Computed values

Q: What does r2SCAN give for Bi2Sb2STe4Se in Cm (remark: doubtful: it includes the strain energy of another functional's geometry)?
A: The energy of mixing from Bi2Sb2STe5 and Bi2Sb2SSe5 in the C2/m structure is 2.304 meV/atom.

Task: estimate the r2SCAN result for Bi2Sb2STeSe4 in Cm (remark: doubtful: it includes the strain energy of another functional's geometry).
Answer: energy of mixing from Bi2Sb2STe5 and Bi2Sb2SSe5 in the C2/m structure 0.699 meV/atom